Simulation summary

crystal; case; theory; remark; result
gaseous Co(tmeda); name: (tetramethylethylenediamine)cobalt; ωB97X-D3(BJ); a ground state's spin is unsure; "shortest central atom–ligand distance d(Co–N) 2.222 Å; maximum Co–N distance (central atom to ligand) 2.235 Å; N-Co-N bond angle 81 deg"
gaseous Co(iPr-fmd)3; iPr-fmd: N,N'-diisopropylformamidinato; PBE0-D3(BJ); -; "smallest Co-N interatomic distance, central atom to ligand 1.942 Å; longest Co-N bond length, centre to ligand 1.970 Å; IAO atomic charge at the Co centre 1.17 e; q_Bader(Co), central atom 1.34 e"
gaseous Co(guan)3; guan: N,N'-diisopropyl-2-dimethylamidoguanidinato; PBE0-D3(BJ); -; "smallest Co-N interatomic distance, central atom to ligand 1.924 Å; longest Co-N bond length, centre to ligand 1.996 Å; IAO atomic charge at the Co centre 1.18 e; q_Bader(Co), central atom 1.33 e"
gaseous Co(Me-amd)2; Me-amd: N,N'-dimethylacetamidinato; PBE0-D3(BJ); a ground state's spin is unsure; "smallest Co-N interatomic distance, central atom to ligand 2.016 Å; longest Co-N bond length, centre to ligand 2.020 Å; IAO atomic charge at the Co centre 1.20 e; q_Bader(Co), central atom 1.23 e"